DFT results

1. triclinic MnC4H2N8·6H2O [P-1]: HSE06 calculated band gap 2.14 eV
2. GaGeTe [R-3m]: r2SCAN+rVV10 calculated band gap 0.51 eV